Ac2 I1 K3 Te4 (P2₁/m) was studied in r2SCAN+rVV10, where its theoretical density equals 4.13 g/cm³ and its crystal binding energy relative to isolated atoms equals 3.84 eV atom⁻¹.

Within PBE, Be3 Cd2 P10 Si5 (C2) is found to have a theoretical density of 3.12 g/cm³ and a crystal binding energy relative to isolated atoms of 3.79 eV atom⁻¹.

Within PBE, Cu₃O₄ (copper oxide) (Fd3̄m) is found to have a theoretical density of 5.86 g/cm³, an energy relative to the most stable decomposition products of 83 meV per atom, a crystal binding energy relative to isolated atoms of 3.72 eV atom⁻¹ and a density of states at the Fermi energy of 0.64 per eV per atom.

Within r2SCAN+U, AgZnF3 (P4/mmm) (no spin) is found to have a theoretical density of 6.23 g/cm³.

Fe₃Ni₄As₄ (iron nickel arsenide) (I4̄2m) was studied in r²SCAN, where its theoretical density equals 7.01 g/cm³, its energy relative to the most stable decomposition products equals 62 meV per atom, its crystal binding energy relative to isolated atoms equals 4.17 eV atom⁻¹ and its density of states at the Fermi energy equals 0.21 per eV per atom.

Within r²SCAN, Rh₂F₁₃ (rhodium fluoride) (P1̄) is found to have a theoretical density of 3.53 g/cm³, an energy relative to the most stable decomposition products of 55 meV per atom and a crystal binding energy relative to isolated atoms of 2.76 eV atom⁻¹.

NH4PBr4 (C2/m) was studied in r2SCAN+D4, where its theoretical density equals 2.90 g/cm³.

Within r2SCAN+rVV10, Ag1 As1 Br6 Cs2 (P4mm) is found to have a theoretical density of 4.73 g/cm³, an energy relative to the most stable decomposition products of 15 meV per atom and a crystal binding energy relative to isolated atoms of 2.82 eV atom⁻¹.

the Co-Ru-Be compound CoRu₂Be₃ (P6₃/mmc) was studied in r²SCAN, where its theoretical density equals 8.11 g/cm³, its crystal binding energy relative to isolated atoms equals 5.03 eV atom⁻¹ and its density of states at the Fermi energy equals 0.65 per eV per atom.

Within PBE, Na2MgGe (P63/mmc) is found to have a theoretical density of 2.41 g/cm³, an energy relative to the most stable decomposition products of -16 meV per atom, a crystal binding energy relative to isolated atoms of 2.01 eV atom⁻¹ and a density of states at the Fermi energy of 0.03 per eV per atom.

Within PBE, Na5Hg2 (Ibam) is found to have a theoretical density of 4.06 g/cm³, an energy relative to the most stable decomposition products of 4 meV per atom, a crystal binding energy relative to isolated atoms of 1.00 eV atom⁻¹ and a density of states at the Fermi energy of 0.39 per eV per atom.

MnIr₂Se₄ (manganese iridium selenide) (Fd3̄m) was studied in r2SCAN+rVV10, where its theoretical density equals 8.62 g/cm³, its energy relative to the most stable decomposition products equals 43 meV per atom and its crystal binding energy relative to isolated atoms equals 4.70 eV atom⁻¹.

K₃Mo₂Br₉ (potassium molybdenum bromide) (P6₃/m) was studied in r2SCAN+rVV10, where its theoretical density equals 4.06 g/cm³, its energy relative to the most stable decomposition products equals -21 meV per atom and its crystal binding energy relative to isolated atoms equals 3.32 eV atom⁻¹.

Ho2 Po1 S2 (Immm) was studied in r2SCAN+rVV10, where its theoretical density equals 6.66 g/cm³ and its energy relative to the most stable decomposition products equals 20 meV per atom.

Within PBE, Ta3Nb7Si4B2 (Cm) is found to have a theoretical density of 9.06 g/cm³, an energy relative to the most stable decomposition products of 11 meV per atom, a crystal binding energy relative to isolated atoms of 7.17 eV atom⁻¹ and a density of states at the Fermi energy of 0.22 per eV per atom.

Within r²SCAN, Tl3(CO3)F (P63/m) is found to have a theoretical density of 7.82 g/cm³, an energy relative to the most stable decomposition products of 6 meV per atom and a crystal binding energy relative to isolated atoms of 4.29 eV atom⁻¹.

Within r2SCAN+rVV10, Rb₃Cu₂Ti₂Cl₁₃ (rubidium copper titanium chloride) (Pmm2) is found to have a theoretical density of 3.14 g/cm³, an energy relative to the most stable decomposition products of 19 meV per atom and a crystal binding energy relative to isolated atoms of 3.71 eV atom⁻¹.

Within r2SCAN+U+rVV10, V2O3(OH)2 (C2/m) is found to have a theoretical density of 3.58 g/cm³ and an energy relative to the most stable decomposition products of 43 meV per atom.

Cu2ZrF10 (P-6m2) was studied in r²SCAN, where its theoretical density equals 3.88 g/cm³ and its crystal binding energy relative to isolated atoms equals 4.19 eV atom⁻¹.

MgTiF₆ (magnesium titanium fluoride) (R3̄) was studied in r²SCAN, where its theoretical density equals 2.92 g/cm³ and its crystal binding energy relative to isolated atoms equals 5.22 eV atom⁻¹.

Measurements on AgO (monoclinic, P21/c) find a density of 7.713 g/cm³ (298 K, X-ray density). Within PBE, AgO (silver oxide) (P4₂/mmc) (no spin) is found to have a theoretical density of 6.82 g/cm³, a crystal binding energy relative to isolated atoms of 2.92 eV atom⁻¹ and a density of states at the Fermi energy of 0.44 per eV per atom.

Within r²SCAN, the Mg-Pt-Ga compound MgPtGa₂ (Cmcm) is found to have a theoretical density of 8.75 g/cm³, an energy relative to the most stable decomposition products of -49 meV per atom, a crystal binding energy relative to isolated atoms of 3.90 eV atom⁻¹ and a density of states at the Fermi energy of 0.32 per eV per atom.

Within r²SCAN, wolframite-type GaTaO4 (P2/c) is found to have a theoretical density of 8.22 g/cm³, an energy relative to the most stable decomposition products of -15 meV per atom and a crystal binding energy relative to isolated atoms of 6.38 eV atom⁻¹.

Within r2SCAN+rVV10, Dy₃MgC (dysprosium magnesium carbide) (Pm3̄m) is found to have a theoretical density of 7.14 g/cm³ and a density of states at the Fermi energy of 0.39 per eV per atom.